DFT results

| Compound | Space group | System | Method | Remark | Wavenumber of the lowest-lying optical phonon at the Brillouin zone centre (negative if imaginary) [cm-1] |
|---|---|---|---|---|---|
| MgBaSbH | No. 129 | - | DFT (PBEsol) | - | 65.72 |
| Pb4CdTe5 | Immm | - | GFN1-xTB (tight binding) | - | 29.93 |
| Zn2ScPd3 | P4/mmm | - | DFT (PBEsol) | - | 91.28 |
| Rh<sub>2</sub>CoTe<sub>2</sub>Se<sub>2</sub> | No. 74 | - | PET-OMAD-S (machine-learned potential) | - | 62.62 |
| RuY | No. 166 | - | hybrid DFT (HSE06) | - | 135.9 |
| Zn<sub>4</sub>CoY | No. 216 | - | MACE-MPA-0 (machine-learned potential) | - | 73.58 |
| GaCo<sub>6</sub>Cu<sub>5</sub> | No. 65 | - | DFT (PBEsol) | - | 132.8 |
| CuGeF6 | R-3 | - | PET-OMat-S (machine-learned potential) | - | -120.0 |
| In<sub>2</sub>Au<sub>6</sub>Ag | No. 12 | - | SevenNet-l3i5 (machine-learned potential) | - | 24.96 |
| Ba2ZnB2O6 | R-3m | - | DFT (PBEsol) | - | 59.27 |
| Bi<sub>2</sub>NiMn<sub>6</sub> | No. 189 | - | DFT (r2SCAN) | not the ground state; doubtful: it relaxed to a cell whose proportions differ from the given one's by over 8% | -126.7 |
| TaTi3C2V2 | Pmm2 | - | PET-OMat-S (machine-learned potential) | - | -74.01 |
| Co<sub>2</sub>Cr | No. 63 | - | PET-OMat-S (machine-learned potential) | - | 129.4 |
| Sc5P4Se | Immm | - | SevenNet-l3i5 (machine-learned potential) | - | 91.07 |
| AgSrAs | No. 187 | - | hybrid DFT (HSE06) | - | 76.21 |
| Al<sub>4</sub>GaN<sub>2</sub>P<sub>3</sub> | No. 160 | - | PET-OMat-S (machine-learned potential) | - | 67.39 |
| Ni<sub>2</sub>Co<sub>3</sub>Fe | No. 65 | - | SevenNet-0 (machine-learned potential) | - | 137.0 |
| UMo₄C₄ | I4/m | - | DFT (r2SCAN) | - | 102.2 |
| Be<sub>4</sub>NaAs<sub>3</sub> | No. 123 | - | PET-OMAD-S (machine-learned potential) | - | 65.09 |
| cubic Laves phase Ni<sub>2</sub>La | - | - | DFT (PBEsol) | - | 104.1 |
| AlYCO | No. 166 | - | SevenNet-l3i5 (machine-learned potential) | - | 98.74 |
| SnPtY | No. 216 | - | DFT (PBEsol) | - | 111.9 |
| Pb<sub>2</sub>Sr<sub>3</sub>Ba<sub>3</sub>SbGe<sub>3</sub> | No. 5 | - | SevenNet-0 (machine-learned potential) | - | 35.08 |
| MoW<sub>5</sub>Ta<sub>6</sub> | No. 71 | - | MACE-MPA-0 (machine-learned potential) | - | 112.2 |
| In<sub>3</sub>MgCo<sub>4</sub> | No. 123 | - | PET-OMat-S (machine-learned potential) | - | 73.66 |
| TaMo<sub>4</sub>N<sub>4</sub> | No. 87 | - | PET-OMat-S (machine-learned potential) | - | -69.31 |
| Zr2Ni2Cu | C2/c | - | PET-OMat-S (machine-learned potential) | - | 85.27 |
| SnPb<sub>5</sub>S<sub>5</sub>Se | No. 156 | - | MACE-MPA-0 (machine-learned potential) | - | 21.22 |
| C<sub>2</sub>H<sub>3</sub>AuClN | No. 11 | P = 0.5 GPa | HSE06+D3(BJ) | - | 26.17 |
| Fe<sub>6</sub>CGe<sub>2</sub> | No. 189 | - | DFT (PBEsol) | - | 70.56 |
| Ni<sub>4</sub>CuCo<sub>3</sub> | No. 123 | - | SevenNet-0 (machine-learned potential) | - | 66.12 |
| Mn<sub>2</sub>HfCa<sub>3</sub>O<sub>9</sub> | No. 164 | - | SevenNet-l3i5 (machine-learned potential) | - | -182.2 |